Within transition-state theory on optB88-vdW//r2SCAN+rVV10 (no better than guessing on published processes), the initial uptake of (1-ethyl-1,4-cyclohexadiene)(ethylbenzene)ruthenium after the inhibitor acetylacetone (enol) (100 Pa; a full layer wherever it stays) on bare Ru(0001) versus methylated amorphous SiO2 (a model of SiOCH), with 2.8 Si-CH3 and 1.4 OH per nm² (precursor at 10 Pa) (remark: r2SCAN+rVV10 missed its lab check on sticking probabilities; first steps on ideal surfaces, not a film's selectivity; one patch of a glass that a learned potential made; the limits are for a further step that takes 1 s or no time; the slab may have a lower form; this approach missed its lab check on selectivity; uptake on Ru(0001) is rough; uptake on SiOCH may be too low) is found to have a lower limit of log_10[R_uptake(Ru(0001))/R_uptake(SiOCH)] at 150 °C of -11.9, a lower limit of log_10[R_uptake(Ru(0001))/R_uptake(SiOCH)] at 250 °C of -9.2, a lower limit of log_10[R_uptake(Ru(0001))/R_uptake(SiOCH)] at 350 °C of -7.3, a log10(uptake rate on Ru(0001) / uptake rate on SiOCH) at 150 °C, upper limit of -9.9, a log10(uptake rate on Ru(0001) / uptake rate on SiOCH) at 250 °C, upper limit of -5.0 and a log10(uptake rate on Ru(0001) / uptake rate on SiOCH) at 350 °C, upper limit of -2.5.